First-principles data

compound; space group; case; functional; result
A15 IrV3; -; vanadium-site Zr (Zr_{V}), site fraction 1/24; DFT (LDA); density of states within about 0.4 eV of the Fermi energy 0.854 states/eV per atom
Zr5GeSb3; P63/mcm; -; TM; density of states within about 0.4 eV of the Fermi energy 0.479 states/eV per atom
Sc8C3N; R-3m; neutral H interstitial (H_{i}), supercell of 48 atoms; WC; density of states within about 0.4 eV of the Fermi energy 0.717 states/eV per atom
CaCoPdGe2 (calcium cobalt palladium germanide); I-4m2; neutral Ge-on-Pd antisite defect (Ge_{Pd}), supercell of 25 atoms; DFT (r2SCAN); "density of states within about 0.4 eV of the Fermi energy 0.488 states/eV per atom; spin polarization near EF -13.07 %; net spin magnetisation per cell 6.081 μ_B; maximum local spin moment 1.312 μ_B"
SnSi7C2Ge6; Imm2; neutral Sn-on-Si antisite defect (Sn_{Si}) (next to 2 C and 2 Ge), supercell of 32 atoms; hybrid DFT (HSE06); density of states within about 0.4 eV of the Fermi energy 0.134 states/eV per atom
Ba2V5O9; P4/mmm; S substituting for O (site 4 of 4), 1 in 18; DFT-PBEsol; density of states within about 0.4 eV of the Fermi energy 0.415 states/eV per atom
ZrInSb2; Amm2; Y substituting for Zr, 1 in 6; DFT-PBEsol; density of states within about 0.4 eV of the Fermi energy 0.398 states/eV per atom
intermetallic Cu8In; I4/mmm; -; DFT (LDA); density of states within about 0.4 eV of the Fermi energy 0.309 states/eV per atom